Computed values

r²SCAN run on monoclinic ZrO2, Nb–O complex (Nb(Zr)–O(i)), in the q = -1 charge state (remark: such values missed their lab check) finished: initial-state O 1s core-level binding energy shift relative to the pristine crystal for an atom 3.1 Å from the defect center = -0.11 eV, initial-state O 1s ΔBE referenced to the defect-free host (1 atom, distance to defect center 3.2 Å, algebraic minimum over 2 nonequivalent sites at that distance) = -0.24 eV, O 1s BE(defective) − BE(pristine), initial state only, single atom, higher-valued of 2 kinds of site at 3.2 Å from the defect centre = -0.18 eV, initial-state O 1s ΔBE referenced to the defect-free host (1 atom, distance to defect center 3.3 Å, algebraic minimum over 2 nonequivalent sites at that distance) = -0.31 eV, O 1s BE(defective) − BE(pristine), initial state only, single atom, higher-valued of 2 kinds of site at 3.3 Å from the defect centre = -0.22 eV, initial-state O 1s ΔBE referenced to the defect-free host (1 atom, distance to defect center 3.5 Å, algebraic minimum over 2 nonequivalent sites at that distance) = -0.30 eV